Simulation summary

- La₂Rh₄GaSn₃ (space group P4̄m2), V_Rh (q = 0) defect (site 2 of 3), 30-atom host supercell: r2SCAN+SOC D(E) averaged from about 0.4 eV below to about 0.4 eV above EF 0.616 states/eV per atom